Calculated properties

With r²SCAN+rVV10 on rescaled PBEsol geometries, we obtain for Cl atom adsorption on the (0001) surface of ruthenium metal (P6<sub>3</sub>/mmc) (unreconstructed, B-type step (close-packed, triangular microfacet) on the vicinal (01-19) surface, mean terrace width 10.5 Å, alternating A and B steps, one Cl per 8.1 Å of step edge) (remark: not checked against measurements) an E<sub>terrace</sub> − E<sub>step</sub> (total energies at the most stable site of each kind, positive if the step is preferred) of 0.23 eV, a change in step formation energy per unit length when Cl moves from a terrace site to a step site of -28 meV/Å, a log₁₀(θ<sub>step</sub>/θ<sub>terrace</sub>) for the most favorable step and terrace sites in the dilute Boltzmann limit at 25 °C of 3.8, a log₁₀(θ<sub>step</sub>/θ<sub>terrace</sub>) for the most favorable step and terrace sites in the dilute Boltzmann limit at 200 °C of 2.4 and a log₁₀(θ<sub>step</sub>/θ<sub>terrace</sub>) for the most favorable step and terrace sites in the dilute Boltzmann limit at 400 °C of 1.7. Calculations on N atom adsorption on the (111) surface of copper (Fm-3m) (close-packed A step (square microfacet), unreconstructed vicinal (557) surface, terrace width 12.4 Å, one N per 7.6 Å of step length) with RPBE on rescaled PBEsol geometries (remark: not checked against measurements) yield an E<sub>terrace</sub> − E<sub>step</sub> (total energies at the most stable site of each kind, positive if the step is preferred) of 0.51 eV, a change in step formation energy per unit length when N moves from a terrace site to a step site of -66 meV/Å, a log₁₀(θ<sub>step</sub>/θ<sub>terrace</sub>) for the most favorable step and terrace sites in the dilute Boltzmann limit at 25 °C of 8.7, a log₁₀(θ<sub>step</sub>/θ<sub>terrace</sub>) for the most favorable step and terrace sites in the dilute Boltzmann limit at 200 °C of 5.5 and a log₁₀(θ<sub>step</sub>/θ<sub>terrace</sub>) for the most favorable step and terrace sites in the dilute Boltzmann limit at 400 °C of 3.8. With PBEsol, we obtain for the solute Co on the (110) surface of Mo (Im-3m) (unreconstructed, with the step along [1-11], on the vicinal (5 4 -1) surface with terraces 11.5 Å wide, one Co per 8.1 Å of step) (remark: not checked against measurements) an E<sub>terrace</sub> − E<sub>step</sub> (total energies at the most stable site of each kind, positive if the step is preferred) of 0.31 eV, a change in step formation energy per unit length when Co moves from a terrace site to a step site of -38 meV/Å, a log₁₀(θ<sub>step</sub>/θ<sub>terrace</sub>) for the most favorable step and terrace sites in the dilute Boltzmann limit at 25 °C of 5.3, a log₁₀(θ<sub>step</sub>/θ<sub>terrace</sub>) for the most favorable step and terrace sites in the dilute Boltzmann limit at 200 °C of 3.3 and a log₁₀(θ<sub>step</sub>/θ<sub>terrace</sub>) for the most favorable step and terrace sites in the dilute Boltzmann limit at 400 °C of 2.3. Calculations on the gold impurity atom on the (111) facet of nickel (Fm-3m) (close-packed A step (square microfacet), unreconstructed vicinal (557) surface, terrace width 12.0 Å, one Au per 7.3 Å of step length) with RPBE on rescaled PBEsol geometries (remark: not checked against measurements) yield an E<sub>terrace</sub> − E<sub>step</sub> (total energies at the most stable site of each kind, positive if the step is preferred) of 0.24 eV, a change in step formation energy per unit length when Au moves from a terrace site to a step site of -31 meV/Å, a log₁₀(θ<sub>step</sub>/θ<sub>terrace</sub>) for the most favorable step and terrace sites in the dilute Boltzmann limit at 25 °C of 4.0, a log₁₀(θ<sub>step</sub>/θ<sub>terrace</sub>) for the most favorable step and terrace sites in the dilute Boltzmann limit at 200 °C of 2.5 and a log₁₀(θ<sub>step</sub>/θ<sub>terrace</sub>) for the most favorable step and terrace sites in the dilute Boltzmann limit at 400 °C of 1.8. Calculations on the solute Cu on the (111) surface of Pt (Fm-3m) (unreconstructed, with the B step (close-packed, with a triangular microfacet), on the vicinal (332) surface with terraces 12.8 Å wide, one Cu per 8.3 Å of step) with PBEsol (remark: not checked against measurements) yield an E<sub>terrace</sub> − E<sub>step</sub> (total energies at the most stable site of each kind, positive if the step is preferred) of 0.22 eV, a change in step formation energy per unit length when Cu moves from a terrace site to a step site of -27 meV/Å, a log₁₀(θ<sub>step</sub>/θ<sub>terrace</sub>) for the most favorable step and terrace sites in the dilute Boltzmann limit at 25 °C of 3.7, a log₁₀(θ<sub>step</sub>/θ<sub>terrace</sub>) for the most favorable step and terrace sites in the dilute Boltzmann limit at 200 °C of 2.4 and a log₁₀(θ<sub>step</sub>/θ<sub>terrace</sub>) for the most favorable step and terrace sites in the dilute Boltzmann limit at 400 °C of 1.7.